Computed values

r²SCAN gives SrCa3Ag6Ga2 (R3m) a theoretical E_gap of 0.00 eV.
GGA-PBEsol predicts that trigonal BaIrSiO6 (P312, #149) has a magnetic moment of 0.14 μB/atom.
HSE06 predicts that orthorhombic WNi2 intermetallic (Immm, #71) has a volume per atom of 12.0 Å³ per atom.
GGA-PBEsol gives tetragonal LiMg2NTe (P4/mmm, #123) a bulk modulus K of 72 GPa.
HSE06 predicts that monoclinic ordered AgAlS1.5Se0.5 (C2, #5) has a theoretical minimum direct energy gap of 2.937 eV.
r²SCAN gives Y10CuAu (I4/mmm) a lowest zone-centre optic mode frequency (negative when imaginary) of 42.57 cm⁻¹.
LDA gives tetragonal Au3Cu intermetallic (I4/mmm, #139) (+2.4% biaxial strain in the (100) plane) an electronic DOS in a window of about ±0.2 eV centered on the Fermi energy of 0.274 states/eV per atom and an average band velocity magnitude at E_F of 11.16 10⁵ m/s.
MACE-MPA-0 (machine-learned potential) predicts that orthorhombic lutetium cobalt carbide LuCoC2 (Amm2, #38) has a volume per atom of 11.5 Å³ per atom.